Formula  Symmetry  Method  Theoretical band-gap energy [eV]
Ir3Si4Zr2  Cmce  DFT-r2SCAN  0.00
CuGa5O8  F-43m  r2SCANh  0.00